First-principles data

Within r²SCAN+rVV10, Cl6OsRb (R-3m) is found to have an energy above hull of 24 meV/atom, a cohesive energy of 3.31 eV/atom, a density of 3.79 g/cm³ and a formation energy with spin-orbit coupling of -1.150 eV/atom.
Within r²SCAN, C31Zr32 (Pm-3m) is found to have a nearest neighbours (Zr–C) of 2.27 Å.
Within r²SCAN+rVV10 shifted to the HSE06 gap, Cs3PmPr2Se6 (C2/m) (remark: 4f levels left out) is found to have an onset of direct absorption at 1 per μm of 3.08 eV, a computed onset above band gap of 0.51 eV, an onset of direct absorption at 10 per μm of 3.21 eV, a direct absorption at 589 nm of 0.00 per μm and an efficiency of an ideal solar cell 0.5 μm thick by direct absorption of 3.0 %.
Within r²SCAN+U+rVV10, As2MoO7 (P21/c) is found to have an electron effective mass of 2.50 m_e.
Mn2SiSe4 (Pnma) was studied in r²SCAN, where its distance to the next valence band of its spin equals 0.30 eV.
BaCl6Na4 (Cmcm) was studied in r²SCAN+rVV10, where its electron density of states mass equals 2.0 m_e, its effective density of conduction states at 300 K equals 7.1e+19 per cm³, its distance to the next conduction band equals 0.00 eV, its hole mass equals 4.1 m_e, its hole density of states mass equals 4.1 m_e and its effective density of valence states at 300 K equals 2.1e+20 per cm³.
Ti4CuGaC2 (P-6m2) was studied in r²SCAN, where its electrons per atom (filled shells, Ti 3d) equals 2.8, its band centre from the Fermi level (filled shells, Ti 3d) equals -2.31 eV, its electrons per atom (filled shells, Cu 3d) equals 9.7, its band centre from the Fermi level (filled shells, Cu 3d) equals -3.08 eV, its electrons per atom (filled shells, Ga 4s) equals 1.2 and its band centre from the Fermi level (filled shells, Ga 4s) equals -5.88 eV.
Ga3Sn2Y3Zn (P-62m) was studied in r²SCAN, where its states at the Fermi level per eV per atom of its element (Y 4d) equals 0.68, its states at the Fermi level per eV per atom of its element (Zn 3d) equals 0.014, its states at the Fermi level per eV per atom of its element (Ga 4s) equals 0.036, its states at the Fermi level per eV per atom of its element (Ga 4p) equals 0.19, its states at the Fermi level per eV per atom of its element (Sn 5s) equals 0.011 and its states at the Fermi level per eV per atom of its element (Sn 5p) equals 0.17.